Computed values

At the harmonic transition-state theory on optB88-vdW//rev-vdW-DF2 level, CN loss from CNC(CH2)NC* to give CH2CNC* and CN* on Ru(0001) with a pre-existing adlayer of 3.9 CN per nm² (supercell area of 1.02 nm²) (remark: the same calculation in rev-vdW-DF2 missed its lab check on clean surfaces' barriers; the layer rearranges into a higher form than its reference, and a lower one may exist) shows a log₁₀ of the forward rate constant kf (s⁻¹) at 200 °C of 2.3, a log₁₀ of the forward rate constant kf (s⁻¹) at 300 °C of 4.3, a log₁₀ of the forward rate constant kf (s⁻¹) at 400 °C of 5.7 and a log10 of the reverse rate constant in s⁻¹ at 300 °C, per site at unit coverages of 7.4. According to harmonic transition-state theory on RPBE//rev-vdW-DF2, the reaction Rh(MeCp)* → Rh(cyclo[C(CH2)CHCHCHCH])* + H* on Rh(211) has a log₁₀ of the forward rate constant kf (s⁻¹) at 200 °C of 7.2, a log₁₀ of the forward rate constant kf (s⁻¹) at 300 °C of 8.2, a log₁₀ of the forward rate constant kf (s⁻¹) at 400 °C of 9.0 and a log10 of the reverse rate constant in s⁻¹ at 300 °C, per site at unit coverages of 6.7. According to harmonic transition-state theory on r2SCAN+rVV10//rev-vdW-DF2, decomposition of adsorbed CH2NH2 to adsorbed CH2 and adsorbed NH2 on the Mo(111) surface (remark: the same calculation in rev-vdW-DF2 missed its lab check on barriers) has a log₁₀ of the forward rate constant kf (s⁻¹) at 200 °C of 4.6, a log₁₀ of the forward rate constant kf (s⁻¹) at 300 °C of 6.2, a log₁₀ of the forward rate constant kf (s⁻¹) at 400 °C of 7.3 and a log10 of the reverse rate constant in s⁻¹ at 300 °C, per site at unit coverages of -2.7.